Compound, Symmetry, Method, Remark, Mixing enthalpy with respect to P-6m2 Sc4InBiN2 and P-6m2 Sc4AlBiN2 [meV atom⁻¹]
Sc8AlInBi2N4, Imm2, BEEF-vdW, doubtful: it includes the strain energy of another functional's geometry, 1.921